Calculated properties

ZrTa2Si6 in C222, -2.4% biaxial strain in the (010) plane; r2SCAN; N(E) within ~0.2 eV of E_F: 0.197 states/eV per atom; energy difference ΔE with respect to the unstrained lattice: 26.41 meV atom⁻¹; direction-averaged in-plane stress σ_ip (positive for tension): -12.16 GPa
SnGe6Pb in Pm, No. 6, biaxial ε_∥ = -1%, (100) plane; r2SCAN (remark: doubtful: the k-mesh, or the interpolation on it, may be too coarse); N(E) within ~0.2 eV of E_F: 0.074 states/eV per atom
InAuNCl in R3m, No. 160; optB88-vdW (remark: doubtful); N(E) within ~0.2 eV of E_F: 0.121 states/eV per atom
NiPt3Ge2Si2 in Pm, No. 6; LDA; N(E) within ~0.2 eV of E_F: 0.272 states/eV per atom